Simulation summary

Within r2SCAN on HSE06 geometries, a vanadium-on-Ga substitution in beta-Ga2O3 (charge +1, spin 1/2, on the Ga site with 6 O at a mean 2.00 Å, about Cs symmetry, nucleus: O with 2 Ga at 1.87 to 2.01 Å and 1 V at 1.88 Å, 1.88 Å from the atom with the most spin, mean of 2 alike) (remark: in a test radical the isotropic part was over 25% off the all-electron value) is found to have an a_iso(¹⁷O) of 3.03 MHz and an A_dip(¹⁷O) (A∥ = A_iso + 2A_dip) of -5.01 MHz.

An Y-on-Al substitution adjacent to a Zn-on-Al substitution (YAl–ZnAl) in sapphire (Al2O3) (charge +2, spin 3/2, about C1 symmetry, nucleus: O with 4 Al at 1.88 to 2.04 Å, 2.45 Å from the atom with the most spin) was studied in HSE06 (remark: the ground state is unsure), where its a_iso(¹⁷O) equals -7.34 MHz, its A_dip(¹⁷O) (A∥ = A_iso + 2A_dip) equals -8.55 MHz, its eQV_zz/h at the ¹⁷O nucleus equals -1.20 MHz, its asymmetry parameter of the electric-field-gradient (EFG) tensor equals 0.77, its Voronoi atomic spin population ρ equals 0.147 electrons and its l = 0 projected spin population in the atom's PAW sphere equals 0.004 electrons.

An Ag-on-Zn substitution adjacent to an In-on-Zn substitution (AgZn–InZn) in wurtzite ZnO (charge +1, spin 1/2, about C1 symmetry, nucleus: O with 3 Zn at 1.93 to 1.99 Å and 1 Ag at 2.07 Å, 2.07 Å from the atom with the most spin) was studied in DD-PBE0 on HSE06 geometries, where its a_iso(¹⁷O) equals -21.2 MHz, its A_dip(¹⁷O) (A∥ = A_iso + 2A_dip) equals -24.5 MHz, its eQV_zz/h at the ¹⁷O nucleus equals -1.92 MHz and its Voronoi atomic spin population ρ equals 0.145 electrons.

Within PBEsol on HSE06 geometries, C on Si's site next to interstitial Li in alpha-quartz SiO2 (P3221) (charge 0, spin 1/2, about C1 symmetry, nucleus: O with 1 C at 1.40 Å, 1 Si at 1.66 Å and 1 Li at 1.98 Å, 1.4 Å from the atom with the most spin) is found to have an a_iso(¹⁷O) of -19.7 MHz, an A_dip(¹⁷O) (A∥ = A_iso + 2A_dip) of -13.2 MHz, an eQV_zz/h at the ¹⁷O nucleus of -8.65 MHz and a Voronoi atomic spin population ρ of 0.072 electrons.

Sc on Hf's site next to a vacancy of O in monoclinic HfO2 (P21/c) (charge 0, spin 1/2, on the O site with 3 Hf at a mean 2.08 Å, about C1 symmetry, nucleus: O with 3 Hf at 2.10 to 2.26 Å and 1 Sc at 2.23 Å, 4.43 Å from the atom with the most spin) was studied in r2SCAN on HSE06 geometries (remark: in a test radical the isotropic part was over 25% off the all-electron value), where its a_iso(¹⁷O) equals -13.8 MHz and its A_dip(¹⁷O) (A∥ = A_iso + 2A_dip) equals -4.05 MHz.

Within HSE06, a Mg-on-Zr substitution adjacent to a Ta-on-Zr substitution (MgZr–TaZr) in baddeleyite (ZrO2) (charge -2, spin 1/2, about C1 symmetry, nucleus: O with 3 Zr at 2.13 to 2.27 Å and 1 Ta at 2.19 Å, 2.19 Å from the atom with the most spin) is found to have an a_iso(¹⁷O) of 0.68 MHz, an A_dip(¹⁷O) (A∥ = A_iso + 2A_dip) of -3.85 MHz, an eQV_zz/h at the ¹⁷O nucleus of -1.05 MHz, an asymmetry parameter of the electric-field-gradient (EFG) tensor of 0.87, a Voronoi atomic spin population ρ of 0.040 electrons and a N_p↑ − N_p↓ in the atom's PAW sphere of 0.008 electrons.

Within HSE06, a C-on-O substitution adjacent to a Ga-on-Hf substitution (CO–GaHf) in ordered Hf0.5Zr0.5O2 (Pc, no. 7) (polar orthorhombic phase, Hf and Zr in alternate (001) planes, charge 0, spin 1/2, on the O site with 2 Hf and 1 Zr at a mean 2.11 Å, about C1 symmetry, nucleus: O with 1 Ga at 1.95 Å and 2 Zr at 2.02 to 2.10 Å, 2.96 Å from the atom with the most spin) (remark: this charge is never the stable one) is found to have an a_iso(¹⁷O) of -7.94 MHz, an A_dip(¹⁷O) (A∥ = A_iso + 2A_dip) of -2.65 MHz, a Voronoi atomic spin population ρ of 0.017 electrons, a l = 0 projected spin population in the atom's PAW sphere of 0.001 electrons and a N_p↑ − N_p↓ in the atom's PAW sphere of 0.011 electrons.

Ni on Ge's site in rutile GeO2 (P42/mnm) (charge -2, spin 1, about D2h symmetry, nucleus: O with 2 Ge at 1.80 Å and 1 Ni at 2.00 Å, 2.0 Å from the atom with the most spin, mean of 2 alike) was studied in DD-PBE0 on HSE06 geometries, where its a_iso(¹⁷O) equals -34.4 MHz, its A_dip(¹⁷O) (A∥ = A_iso + 2A_dip) equals -3.44 MHz, its eQV_zz/h at the ¹⁷O nucleus equals 7.35 MHz and its Voronoi atomic spin population ρ equals 0.031 electrons.

A Na-on-Mg substitution adjacent to a Mg vacancy defect (NaMg–VMg) in magnesium oxide MgO (Fm-3m, no. 225) (charge +1, spin 2, about C2v symmetry, nucleus: O with 6 Mg at 2.07 to 2.14 Å, 2.81 Å from the atom with the most spin, mean of 2 alike) was studied in DD-PBE0 on HSE06 geometries, where its a_iso(¹⁷O) equals -1.99 MHz, its A_dip(¹⁷O) (A∥ = A_iso + 2A_dip) equals -2.29 MHz, its eQV_zz/h at the ¹⁷O nucleus equals -0.98 MHz and its Voronoi atomic spin population ρ equals 0.050 electrons.

Within HSE06, an Al-on-Si substitution adjacent to a P-on-Si substitution (AlSi–PSi) in HfSiO4 (I4_1/amd, no. 141) (charge +1, spin 1/2, about Cs symmetry, nucleus: O with 1 Si at 1.63 Å and 2 Hf at 2.12 to 2.27 Å, 2.81 Å from the atom with the most spin, mean of 2 alike) is found to have an a_iso(¹⁷O) of -2.63 MHz, an A_dip(¹⁷O) (A∥ = A_iso + 2A_dip) of -3.17 MHz, an eQV_zz/h at the ¹⁷O nucleus of -2.67 MHz, an asymmetry parameter of the electric-field-gradient (EFG) tensor of 0.82, a Voronoi atomic spin population ρ of 0.015 electrons and a N_p↑ − N_p↓ in the atom's PAW sphere of 0.015 electrons.

Within DD-PBE0 on HSE06 geometries, Zn on La's site in hexagonal La2O3 (P-3m1) (charge -2, spin 1/2, about Cs symmetry, nucleus: O with 5 La at 2.38 to 2.90 Å, 3.13 Å from the atom with the most spin, mean of 3 alike) (remark: this charge is never the stable one) is found to have an a_iso(¹⁷O) of -22.2 MHz, an A_dip(¹⁷O) (A∥ = A_iso + 2A_dip) of -3.81 MHz, an eQV_zz/h at the ¹⁷O nucleus of 1.43 MHz and a Voronoi atomic spin population ρ of 0.045 electrons.

A Ni-on-Ti substitution (NiTi) in rutile TiO2 (P4_2/mnm, no. 136) (charge +1, spin 1/2, about C1 symmetry, nucleus: O with 1 Ni at 1.88 Å and 2 Ti at 1.90 to 2.07 Å, 2.62 Å from the atom with the most spin) was studied in HSE06 (remark: this charge is never the stable one; the ground state is unsure), where its a_iso(¹⁷O) equals -5.74 MHz, its A_dip(¹⁷O) (A∥ = A_iso + 2A_dip) equals -4.60 MHz, its eQV_zz/h at the ¹⁷O nucleus equals -7.29 MHz, its asymmetry parameter of the electric-field-gradient (EFG) tensor equals 0.33, its Voronoi atomic spin population ρ equals 0.022 electrons and its l = 0 projected spin population in the atom's PAW sphere equals 0.001 electrons.